ReAlGe in P4/nmm
functional: PBEsol
Hill shear modulus: 156.3 GPa
polycrystalline Young's modulus (Hill): 374.4 GPa
C11: 372.8 GPa
C12: 129.5 GPa
C13: 113.3 GPa

Mg$_3$HgS$_4$ in P$\bar{4}$3m
functional: PET-MAD-S 1.6 (machine-learned potential)
Hill shear modulus: 18.92 GPa
polycrystalline Young's modulus (Hill): 51.14 GPa
C11: 71.14 GPa
C12: 50.49 GPa
C44: 28.35 GPa
Hill-averaged Poisson ratio: 0.351